{"compound": "BCV2", "system": "(110) film, thickness ≈ 8 Å, indexed as {100} in the underlying cubic cell", "method": "DFT-LDA", "near-Fermi-level density of states (DOS, window half-width ≈ 0.2 eV) [states/eV per atom]": 0.437}
{"compound": "Heusler FeCo2In", "space_group": "Fm-3m", "method": "GGA-PBEsol", "remark": "doubtful", "near-Fermi-level density of states (DOS, window half-width ≈ 0.2 eV) [states/eV per atom]": 0.330, "electron spin polarization in an energy window around E_F [%]": 26.45}
{"compound": "ordered Sc0.5In0.5N", "system": "(11-20) film, approximately 8 Å thick, {110} in cubic notation, with antimony replacing the outermost nitrogen", "method": "GGA-PBE", "near-Fermi-level density of states (DOS, window half-width ≈ 0.2 eV) [states/eV per atom]": 0.334}
{"compound": "ordered Hf0.5Ti0.5C", "space_group": "Pmmn", "system": "(010) surface plane, 4.5 Å thick layer", "method": "GGA-PBEsol", "near-Fermi-level density of states (DOS, window half-width ≈ 0.2 eV) [states/eV per atom]": 0.159}
{"compound": "intermetallic TiNbCu4", "space_group": "Amm2", "system": "(110) surface plane, 5.7 Å thick layer", "method": "r2SCAN meta-GGA", "near-Fermi-level density of states (DOS, window half-width ≈ 0.2 eV) [states/eV per atom]": 0.622}
{"compound": "MnFeGaBi", "space_group": "Pmn21", "method": "GGA-PBEsol", "near-Fermi-level density of states (DOS, window half-width ≈ 0.2 eV) [states/eV per atom]": 0.696, "electron spin polarization in an energy window around E_F [%]": -18.79, "maximum site-projected spin moment [μ_B]": 2.570}
{"compound": "TiPdSi2", "space_group": "Pmc21", "system": "(010) surface, 9.5 Å film", "method": "GGA-PBEsol", "near-Fermi-level density of states (DOS, window half-width ≈ 0.2 eV) [states/eV per atom]": 0.551}
{"compound": "W2FeB2 (tungsten iron boride)", "space_group": "Immm", "system": "(100) surface plane, 11.1 Å thick layer", "method": "GGA-PBEsol", "remark": "doubtful", "near-Fermi-level density of states (DOS, window half-width ≈ 0.2 eV) [states/eV per atom]": 0.750}